DFT results

With r2SCAN, we obtain for VWO4 (P21212) a formation energy of -2.38 eV per atom.

With r2SCAN+U, we obtain for triclinic Cr3Gd5O12 (#2) a formation energy of -3.25 eV per atom.

With PBE, we obtain for orthorhombic Sn2Rb2O3 (#59) a formation energy of -1.41 eV per atom.

With r2SCAN, we obtain for trigonal In2Cu8S9 (#164) a formation energy of -0.39 eV per atom.